First-principles data

Calculations on the dissociation of adsorbed CH3F into adsorbed CH3 and F on Cu(111) with rev-vdW-DF2 (remark: not checked against measurements) yield a reaction energy at infinite separation of the adsorbed species of -0.28 eV.
With optB88-vdW//rev-vdW-DF2, we obtain for CH3C(CH)NH* → CH3C(CH)N* + H* on the Si-terminated CoSi2(111) surface (remark: not checked against measurements) a reaction energy at infinite separation of the adsorbed species of 0.31 eV.
With r²SCAN+rVV10, we obtain for the reaction Si-N + HCl → Si-Cl + H-N of one molecule with one Si-N bond in Si3N4 glass (one bond chosen for a low-lying TS, d(Si–N) = 1.74 Å, ∠Si–N–Si = 91° and 124° from this bond, 4 N on the attacked Si, 3 Si on the leaving N) (remark: this method missed its lab check on reaction energies; a learned potential made the glass; the molecule falls apart with no barrier; the attacked bond doesn't fully break) an E(product) − E(empty glass) − E(free molecule) of 1.59 eV.
With PBE0-D3(BJ) on r²SCAN+rVV10 geometries, we obtain for the reaction B-C + H2 → B-H + H-C of one molecule with one B-C bond in amorphous SiBCN with 8% H (modelled as Si28B24N54C8H10) (at one 1.64 Å bond picked for a low transition state, with the attacked B bonded to 1 N and 2 C, and the leaving C to 2 B and 2 Si at angles of 91°, 117° and 121° to the bond) (remark: the same calculation in r2SCAN+rVV10 missed its lab check on reaction energies; the glass is a bond-switching model; this glass's gap and easiest reactions may be those of defects) an E(product) − E(empty glass) − E(free molecule) of -1.19 eV.
With r²SCAN+rVV10, we obtain for the reaction MoCp2H2 → MoH(C5H5)2* + H* (MoCp2H2 = bis(cyclopentadienyl)dihydridomolybdenum) at a full inhibitor layer of (dimethylamino)trimethylsilane (bound by SiMe3(NMe2) → SiC5H14N* + ½ H2; 2.0 per nm²), less one molecule per cell, on bare W(110) slab (1.48 nm² surface unit cell) (remark: not checked against measurements) an E(adsorbed products) − E(separated reactants) of -4.20 eV.
Calculations on the reaction AlH2(acac)* → AlH2* + acac* on Ru(0001) (acac: acetylacetonate) with optB88-vdW//rev-vdW-DF2 (remark: this method puts whole depositions too far uphill) yield a reaction energy at infinite separation of the adsorbed species of 1.17 eV.
Calculations on the elementary step NH3* → NH2* + H* on (CH3)3CN-covered Mo(110) with 2.9 preadsorbed (CH3)3CN per nm² (1.75 nm² surface supercell) with RPBE//rev-vdW-DF2 (remark: not checked against measurements) yield a reaction energy at infinite separation of the adsorbed species of -0.88 eV.
With HSE06-D3(BJ)//r²SCAN+rVV10, we obtain for the reaction ethanedithiol → C2H5S2* + H* (by S-H scission, opening one of the surface's Si-O bonds; ethanedithiol = 1,2-ethanedithiol) on a-SiO2 (4.1 OH/nm²) (1.45 nm² surface unit cell) (remark: not checked against measurements; one patch of a glass that a learned potential made; the slab has a lower form) an E(adsorbed products) − E(separated reactants) of -0.66 eV.